Computed values

1. Cd2PdNpO6 [C2/m]: r²SCAN+U energy above hull 32 meV/atom, density 7.94 g/cm³
2. ZnZr6N3 [P21/m]: r2SCAN states at the Fermi level per eV per atom of its element (Zn 3d) 0.017, states at the Fermi level per eV per atom of its element (Zr 4d) 0.61, states at the Fermi level per eV per atom of its element (N 2p) 0.078
3. Li4PbCrO6 [C2]: r²SCAN shifted to the HSE06 gap refractive index at long wavelengths 2.09, electronic permittivity 4.36, refractive index at 589 nm 2.20, birefringence at long wavelengths 0.239, birefringence at 589 nm 0.350, onset of direct absorption at 1 per μm 2.74 eV
4. CrNi5Sb [P4/mmm]: r2SCAN elastic constant (C11) 211 GPa, elastic constant (C12) 142 GPa, elastic constant (C13) 139 GPa, elastic constant (C33) 254 GPa, elastic constant (C44) 89.0 GPa, elastic constant (C66) 114 GPa
5. TiNb3Ga4 [Pmn21]: r2SCAN colour CIELAB (L*) 78, colour CIELAB (a*) 0.00, colour CIELAB (b*) 3, colour CIELAB (C*) 3
6. Li3BaTcN3 [R-3]: r2SCAN electrons per atom (filled shells, Ba 5p) 5.9, band centre from the valence band top (filled shells, Ba 5p) -13.17 eV, electrons per atom (filled shells, Tc 4d) 5.2, band centre from the valence band top (filled shells, Tc 4d) -4.37 eV, electrons per atom (filled shells, N 2p) 4.4, band centre from the valence band top (filled shells, N 2p) -3.53 eV
7. Ca3(SeO3)2Cl2 [C2]: r2SCAN electrons per atom (filled shells, Se 4p) 2.1, band centre from the valence band top (filled shells, Se 4p) -4.91 eV, electrons per atom (filled shells, Cl 3p) 5.8, band centre from the valence band top (filled shells, Cl 3p) -1.74 eV, electrons per atom (filled shells, O 2p) 5.0, band centre from the valence band top (filled shells, O 2p) -2.69 eV
8. Rb3Ce2AcSe6 [C2/m]: r²SCAN+rVV10 volume 33.9 Å³ per atom
9. K2PuCl6 [P-1]: r²SCAN+rVV10 electron effective mass 29.00 electron masses
10. Ti5NbO12 [C2/m]: r²SCAN+U magnetisation 0.060 T, spin polarisation at Fermi level 94 %
11. LiTi2CoIr2Al2 [P-4m2]: r2SCAN formation energy -0.84 eV per atom
12. CaNi2O4 [P-1]: r²SCAN+U magnetic moment 0.00 μB per atom
13. Ti2Cr3Si [P63/mmc]: r2SCAN field gradient Vzz (Ti) -1.50 ×10²¹ V/m², field gradient's asymmetry (Ti) 0.00, quadrupole coupling size (Ti) 8.97 MHz, highest NQR line (Ti) 1.92 MHz, field gradient Vzz (Cr) -2.76 ×10²¹ V/m², field gradient's asymmetry (Cr) 0.99
14. TiIrSe4 [C2/m]: r²SCAN+rVV10 colour CIELAB (L*) 68, colour CIELAB (a*) 5, colour CIELAB (b*) 0.00, colour CIELAB (C*) 5
15. PdCuAu [I4mm]: r2SCAN states at the Fermi level 0.29 per eV per atom
16. Ag2Au2Zn [Cmc21]: r2SCAN mean interband ε2 from 800 to 2500 nm 49
17. AgAu2SnTe4 [I-42m]: r²SCAN+rVV10 permittivity at 633 nm (ε1) 4.5, permittivity at 633 nm (ε2) 5.3
18. TmNi2SbO6 [R3]: HSE06 (remark: 4f levels left out) calculated band gap 4.23 eV
19. Y6Cu5Al [Cmmm]: r2SCAN elastic constant (C44) 27.7 GPa, elastic constant (C55) 41.8 GPa, elastic constant (C66) 30.5 GPa
20. MgH2Cl2 [C2/m]: r²SCAN+rVV10 shifted to the HSE06 gap refractive index at long wavelengths 1.58, electronic permittivity 2.48, refractive index at 589 nm 1.59, birefringence at long wavelengths 0.045, birefringence at 589 nm 0.047, Abbe number 53
21. SrPd3Rh4O12 [Im-3]: r2SCAN bulk modulus 231 GPa
22. RbCuInF6 [Imma]: r²SCAN+U formation energy -2.57 eV per atom
23. Ti2MnNiIr2Ga2 [P-4m2]: r2SCAN formation energy -0.68 eV per atom
24. RuPdGa2 [P4/mmm]: r2SCAN colour CIELAB (L*) 73, colour CIELAB (a*) 4, colour CIELAB (b*) 2, colour CIELAB (C*) 4
25. Y4NSe2S [P2/m]: r2SCAN states at the Fermi level 0.35 per eV per atom
26. Ni6Al2B [Fm-3m]: r2SCAN states at the Fermi level 0.53 per eV per atom
27. LaNiSn2 [Cmcm]: r2SCAN plasma frequency 3.95 eV, rms Fermi velocity 5.47 ×10⁵ m/s, resistivity times mean free path 18.5 ×10⁻¹⁶ Ω m², lowest plasma frequency 3.36 eV, highest plasma frequency 4.25 eV, resistivity times mean free path along best axis 16.2 ×10⁻¹⁶ Ω m²
28. LaMn4Sb12 [Im-3]: r2SCAN mean Bader basin volume (La) 24.6 Å³, mean Bader basin volume (Mn) 13.7 Å³, mean Bader basin volume (Sb) 29.9 Å³
29. lead selenide [P63/mmc]: r²SCAN+rVV10 hole mass (in the ab plane) 0.37 m_e, hole mass (along c) 0.17 m_e; vs expt.: PbSe (Fm-3m): hole mass = 0.34 m_e (weighted average); PbSe (halite, Fm-3m): hole mass = 0.34 m_e
30. Y6Al2Bi [Immm]: r2SCAN states at the Fermi level per eV per atom of its element (Y 4d) 0.80, states at the Fermi level per eV per atom of its element (Al 3p) 0.27, states at the Fermi level per eV per atom of its element (Bi 6s) 0.011, states at the Fermi level per eV per atom of its element (Bi 6p) 0.13
31. Zr5VSb2 [I4/mcm]: r2SCAN states at the Fermi level 0.86 per eV per atom
32. Bi2O3 [P42/nmc]: r2SCAN mean Bader charge (Bi) 1.88 e, mean Bader charge (O) -1.25 e